DFT results

Cd1 Cr4 Mn1 Se8 [F-43m, No. 216]
functional: MACE-MPA-0 (machine-learned potential)
lowest q = 0 optical phonon frequency ν$_{opt}$ (minus sign if imaginary): 74.55 cm⁻¹

Sr2ZnGa3 [Cm]
functional: PET-OMat-S (machine-learned potential)
remark: without LO-TO splitting
maximum zone-center phonon frequency (no LO-TO splitting): 171 cm⁻¹

Al1 Cu1 Ga2 La1 [Imm2, No. 44], in the unit cell of LaPtGa$_{2}$Al
functional: DFT (r2SCAN)
λ$_{ep}$: 0.343
mean free path of electrons at 300 K: 10.70 nm

Al3 Ga2 Ge1 La6 [C2, No. 5]
functional: DFT (r2SCAN)
atomic volume: 28.6 Å³ per atom